Simulation summary

Q: What does transition-state theory on optB88-vdW//r2SCAN+rVV10 (no better than guessing on published processes) give for the initial uptake of HfCl4 after the inhibitor (dimethylamino)trimethylsilane (100 Pa; a full layer wherever it stays) on bare Cu(111) versus amorphous TiO2 with 4.1 OH per nm² (precursor at 10 Pa) (remark: r2SCAN+rVV10 missed its lab check on sticking probabilities; first steps on ideal surfaces, not a film's selectivity; one patch of a glass that a learned potential made; the limits are for a further step that takes 1 s or no time; this approach missed its lab check on selectivity; uptake on TiO2 is rough)?
A: The lower bound on the uptake rate on Cu(111) relative to that on TiO2 at 150 °C, as log10 is -3.3, the lower bound on the uptake rate on Cu(111) relative to that on TiO2 at 250 °C, as log10 is -4.9, the lower bound on the uptake rate on Cu(111) relative to that on TiO2 at 350 °C, as log10 is -5.9, the upper limit of the log10 uptake-rate ratio Cu(111)/TiO2 at 150 °C is 4.8, the upper limit of the log10 uptake-rate ratio Cu(111)/TiO2 at 250 °C is 4.7 and the upper limit of the log10 uptake-rate ratio Cu(111)/TiO2 at 350 °C is 4.6.